DFT (r2SCAN) run on BaGd2O4 (Pnma) finished: magnetic moment = 0.00 μB/atom
r2SCAN+rVV10 run on ClF3 (chlorine trifluoride) (Pnma) finished: magnetic moment = 0.00 μB/atom
hybrid DFT (HSE06) run on YBO3 (R-3c) finished: magnetic moment = 0.00 μB/atom
DFT (r2SCAN) run on LiAlO2 (lithium aluminate) (Pna21) finished: magnetic moment = 0.00 μB/atom